First-principles data

Mo–(cyclic CCHCHCHCHCH) fragment on the Mo(110) surface / rev-vdW-DF2 / nearest-neighbour distance from adsorbate Mo to surface Mo 2.44 Å / shortest C–Mo bond length between adsorbate and surface 2.16 Å / d(Mo–C) in the adsorbate 2.13 Å / d_max(C-C) within the adsorbate 1.47 Å
Mo((CH3)3CN)2(CH3NCH2)(N(CH3)2) adsorbed on Mo/N-terminated β-Mo2N(001) / rev-vdW-DF2 (remark: the program warned about an electronic state) / nearest-neighbour distance from adsorbate Mo to surface Mo 2.75 Å / shortest C–Mo bond length between adsorbate and surface 2.29 Å / shortest N–Mo bond length between adsorbate and surface 2.01 Å / maximum Mo-N bond length within the adsorbate 2.34 Å / maximum C-N bond length within the adsorbate 1.50 Å / d_max(C-C) within the adsorbate 1.55 Å